| crystal | symmetry | system | functional | remark | result |
|---|---|---|---|---|---|
| IrTiSi | Pnma | Co atom occupying a Ti lattice site, site fraction 1/8 | vdW-DF-C09 | - | density of states within about 0.4 eV of the Fermi level 0.670 states/eV per atom; spin polarisation near the Fermi level 0.91 %; net spin moment of the cell 0.736 μB; largest spin moment on one atom 0.661 μB |
| B2 AlIr | Pm-3m | Sc atom occupying an Ir lattice site, 6.25% Sc doping | r2SCAN meta-GGA | - | density of states within about 0.4 eV of the Fermi level 0.383 states/eV per atom |
| Fe2Co | P-6m2 | - | WC | - | density of states within about 0.4 eV of the Fermi level 1.592 states/eV per atom |
| AlTi | P3m1 | neutral Al interstitial, 40-atom supercell | DFT-LDA | - | density of states within about 0.4 eV of the Fermi level 0.842 states/eV per atom |
| Ga₄MoVZr | I-4m2 | - | r2SCAN-L | - | density of states within about 0.4 eV of the Fermi level 0.531 states/eV per atom; energy of mixing from ZrV2Ga4 and ZrMo2Ga4 in the I4/mmm structure -11.70 meV/atom |
| Ag₈MgSr₃ | Cm | neutral Sr interstitial, 36-atom supercell | r2SCAN+D3(BJ) | doubtful: a label or description may not fit the structure that was computed | density of states within about 0.4 eV of the Fermi level 0.467 states/eV per atom |
| ordered NbW₀.₅Mo₀.₅Si₄ | Cmm2 | neutral Nb vacancy (site 1 of 2), 36-atom supercell | r2SCAN+SOC | - | density of states within about 0.4 eV of the Fermi level 0.293 states/eV per atom |
| La₆Ge₃I₅ | P-1 | neutral La vacancy (next to 4 Ge and 2 I), 28-atom supercell | mBEEF | - | density of states within about 0.4 eV of the Fermi level 0.329 states/eV per atom |
| Ni₃Pt₄Hf | C2/m | - | r2SCAN meta-GGA | - | density of states within about 0.4 eV of the Fermi level 0.805 states/eV per atom; spin polarisation near the Fermi level -47.06 %; largest spin moment on one atom 0.968 μB |
| Cu2Cr3SbS8 | R-3m | neutral S-on-Cu antisite, 28-atom cell | HSE06 hybrid DFT | - | density of states within about 0.4 eV of the Fermi level 0.132 states/eV per atom; spin polarisation near the Fermi level 28.15 %; net spin moment of the cell 16.14 μB; largest spin moment on one atom 2.900 μB |
| In₃CuIr₂Mg₃ | P-62m | Cd atom occupying a Mg lattice site, site fraction 1/9 | TM | - | density of states within about 0.4 eV of the Fermi level 0.406 states/eV per atom |
| Rh₃Ti₂Mg | P4/mmm | neutral Mg vacancy, 24-atom supercell | r2SCAN meta-GGA | - | density of states within about 0.4 eV of the Fermi level 0.639 states/eV per atom |
| Pt3Ag2 | P-3m1 | Ir substituting for Pt (next to 3 Ag and 9 Pt), 1 in 21 | DFT (PBEsol) | - | density of states within about 0.4 eV of the Fermi level 0.829 states/eV per atom |
| AlAg₂Pd₃ | C2/m | - | optB88-vdW | - | density of states within about 0.4 eV of the Fermi level 0.266 states/eV per atom |
| V3RuRh4 | Amm2 | Mn substituting for V (site 1 of 3), 1 in 12 | DFT (PBEsol) | - | density of states within about 0.4 eV of the Fermi level 0.978 states/eV per atom; spin polarisation near the Fermi level 0.88 %; net spin moment of the cell 0.213 μB; largest spin moment on one atom 1.709 μB |
| Zr8Cr2FePt | C222 | - | optPBE-vdW | - | density of states within about 0.4 eV of the Fermi level 1.345 states/eV per atom; spin polarisation near the Fermi level -1.00 % |
| In₄CuAg | Cccm | neutral In vacancy (site 1 of 2), 36-atom supercell | r2SCAN meta-GGA | doubtful | density of states within about 0.4 eV of the Fermi level 0.345 states/eV per atom |
| ordered Hf₀.₂₅Zr₀.₁₂₅Ti₀.₆₂₅N | R3m | C atom occupying a N lattice site (site 2 of 8), 12.5% C doping | r2SCAN meta-GGA | - | density of states within about 0.4 eV of the Fermi level 0.361 states/eV per atom |
| Y3PS2 | C2/m | - | N12 | - | density of states within about 0.4 eV of the Fermi level 0.367 states/eV per atom |
| Rh₃ZrY₂ | P-3m1 | Sr atom occupying an Y lattice site, site fraction 1/12 | OFR2 | - | density of states within about 0.4 eV of the Fermi level 0.585 states/eV per atom |
| NiSi₂ | Fm-3m | Rh atom occupying a Ni lattice site, site fraction 1/8 | r2SCAN+rVV10 | - | density of states within about 0.4 eV of the Fermi level 0.245 states/eV per atom |
| SnNiSc | P-62m | neutral Sn on the Sc site, 27-atom supercell | DFT (PBEsol) | - | density of states within about 0.4 eV of the Fermi level 0.407 states/eV per atom |
| Zr₂Hf₃Sc | P-62m | - | r2SCAN meta-GGA | - | density of states within about 0.4 eV of the Fermi level 0.793 states/eV per atom |
| PdAuAgIn | I-4m2 | Pt substituting for Pd, 1 in 8 | vdW-DF3-opt2 | - | density of states within about 0.4 eV of the Fermi level 0.362 states/eV per atom |